Simulation summary

With HSE06, we obtain for a nitrogen-for-oxygen substitution (site 2 of 3) in orthorhombic KLaO6Ti2 in Imm2 (substitution level 1/24) a calculated maximum bandgap in the neighbourhood of the Fermi energy of 2.315 eV, a calculated HOMO-LUMO gap of 2.315 eV, a net spin magnetisation per cell of 1 μ_B and a largest single-site spin moment (m_max) of 0.707 μ_B.

With PBEsol, we obtain for a germanium-for-tin substitution (12-fold site) in tetragonal SbSn3Y2 in I41/amd (substitution level 1/12) a density of states N(E) averaged over approximately EF ± 0.4 eV of 0.373 states/eV per atom.

With PET-OMat-S+D3(BJ) (machine-learned potential), we obtain for a neutral Hf-on-Sn antisite (site 1 of 2) in HfZrSn2S8 in I-4m2 (24-atom cell, from the pure elements) a formation enthalpy of -2.4 eV.

With HSE06+D3(BJ), we obtain for a neutral tantalum vacancy defect in monoclinic PtTaTe5 in P21/m (calculated in a cell of 28 atoms) a density of states N(E) averaged over approximately EF ± 0.4 eV of 0.261 states/eV per atom.